First-principles data

1. D03 Fe₃Ni, at 9 GPa: DFT-LDA DOS within ~0.2 eV of E_F 1.345 states/eV per atom, Fermi velocity averaged over the Fermi surface 1.826 10⁵ m/s, spin polarisation in the vicinity of the Fermi level -53.34 %, highest spin magnetic moment among all atomic sites 2.520 μ_B
2. tetragonal BaCoFeAs₂ (#119), (001) biaxial strain, ε = -1%: PBE+SOC DOS within ~0.2 eV of E_F 0.551 states/eV per atom
3. cubic NiGe (nickel germanide) (#221): DFT-LDA DOS within ~0.2 eV of E_F 0.457 states/eV per atom, Fermi velocity averaged over the Fermi surface 6.904 10⁵ m/s
4. Cr6GaPb (Pm-3): SCAN DOS within ~0.2 eV of E_F 0.736 states/eV per atom
5. NiAs-type niobium monosulfide (#194): DFT-LDA DOS within ~0.2 eV of E_F 0.635 states/eV per atom, Fermi velocity averaged over the Fermi surface 5.298 10⁵ m/s
6. rhombohedral ZrTaC₂ (#166): DFT (PBEsol) DOS within ~0.2 eV of E_F 0.285 states/eV per atom, Fermi velocity averaged over the Fermi surface 7.193 10⁵ m/s
7. D023-ZrGa₃: DFT (PBE) DOS within ~0.2 eV of E_F 0.235 states/eV per atom
8. orthorhombic Cd₂InN (#63): revPBE DOS within ~0.2 eV of E_F 0.264 states/eV per atom